DFT results

| crystal | symmetry | case | functional | remark | result | experiment |
|---|---|---|---|---|---|---|
| monoclinic AuInSn | C2/m | (001)-oriented surface, slab thickness = 11.6 Å | r2SCAN meta-GGA | - | work function Φ 4.16 eV | - |
| monoclinic ordered In₀.₂₅Ga₀.₇₅As₀.₂₅P₀.₂₅Sb₀.₅ | Cm | - | r2SCAN+SOC | - | average volume per atom 26.4 A^3/atom | - |
| KF | Fm-3m | (001) surface, 10.6 Å film | DFT (PBEsol) | - | IP 6.05 eV | KF (Fm-3m): ionisation energy = 10.44 eV (photoelectric threshold) |
| TaSiC2 | P63mc | - | r2SCAN+rVV10 | - | N(E) within ~0.4 eV of EF 0.320 states/eV per atom | - |
| cubic perovskite BaMoO3 | Pm-3m | neutral Ba vacancy, 35-atom cell, from the pure elements | DFT-LDA | doubtful: it includes the strain energy of another functional's geometry | E_f 4.98 eV | - |
| triclinic In₂ScGaAl₄O₁₂ | P1 | - | r2SCAN meta-GGA | - | formation energy per atom -2.73 eV per atom | - |
| HfZr2TiO8 | Pm | N substituting for O (site 6 of 8), 1 in 16 | PW91 | doubtful | total spin moment ms of the cell 1 μ_B; maximum site-projected spin moment 0.689 μ_B | - |
| HfTiO4 | I-4m2 | - | PW91 | - | calculated energy gap 2.23 eV | HfTiO4 (orthorhombic, Pbcn): optical gap = 3.42 eV (film, annealed, indirect allowed transition, XPS Hf:Ti 0.38:0.62, optical absorption) |
| trigonal ordered In₀.₅Al₀.₅N | P3m1 | V_In (q = 0) center (site 1 of 3), 36-atom simulation cell | HSE06 hybrid DFT | - | calculated maximum gap around the Fermi energy 0.591 eV; calculated energy gap between occupied and unoccupied states 0.591 eV; total spin moment ms of the cell 3 μ_B; maximum site-projected spin moment 0.543 μ_B | In0.5Al0.5N (alloy, wurtzite, P63mc): optical gap = 2.56 eV (film, sputtered on sapphire, degenerate n-type 10^20-10^21 cm-3, Burstein-Moss shifted) |
| α-elemental bismuth | - | - | DFT (PBE) | - | lattice constant a 4.579 angstrom; lattice parameter c 12.08 angstrom | a = 4.546, c = 11.86 Å (hex) |
| CoFe | P-6m2 | (11-20) surface, 6.2 Å film | DFT (PBEsol) | doubtful: it includes the strain energy of another functional's geometry | surface energy γ 4.47 J/m2 | - |
| monoclinic HfZr₂SnSe₈ | C2/m | - | r2SCAN+rVV10 | - | average volume per atom 25.9 A^3/atom | - |